Simulation summary

Crystal	Space group	Case	Functional	Result
RbMgCuTe2	I-4m2	-	DFT-PBEsol	lowest optical phonon at the zone centre (negative if imaginary) 58.36 cm⁻¹; mean electronic relative permittivity 6.491; long-wavelength refractive index (mean over directions) 2.548
SbP3Se6	P2_1/m	-	PET-OMat-S+D3(BJ) (machine-learned potential)	lowest optical phonon at the zone centre (negative if imaginary) 21.15 cm⁻¹
SrCo2Ga2	Fddd	-	DFT-PBEsol	lowest optical phonon at the zone centre (negative if imaginary) 61.92 cm⁻¹
Au4Cu3	Immm	-	SevenNet-l3i5 (machine-learned potential)	lowest optical phonon at the zone centre (negative if imaginary) 40.83 cm⁻¹
Ge2Sn2S3Se	R-3m	-	PET-OMAD-S (machine-learned potential)	lowest optical phonon at the zone centre (negative if imaginary) -66.83 cm⁻¹
YCuTe2	C2/m	-	HSE12s	lowest optical phonon at the zone centre (negative if imaginary) 48.92 cm⁻¹
B2NSb	-	sheet, isotropic in-plane strain of +2.25%	PET-MAD-S 1.6 (machine-learned potential)	lowest optical phonon at the zone centre (negative if imaginary) 138.8 cm⁻¹
La3AgN3	P4/mmm	-	MACE-MPA-0 (machine-learned potential)	lowest optical phonon at the zone centre (negative if imaginary) 52.55 cm⁻¹